compound & symmetry & system & method & calculated direct band gap [eV] & ΔE vs. the undeformed cell [meV atom⁻¹] & average in-plane stress (tensile positive) [GPa] \\
\hline
SrZnCdF6 & P312 & +2% biaxial strain in the (0001) plane & HSE06 hybrid DFT & 6.674 & 3.323 & 1.716 \\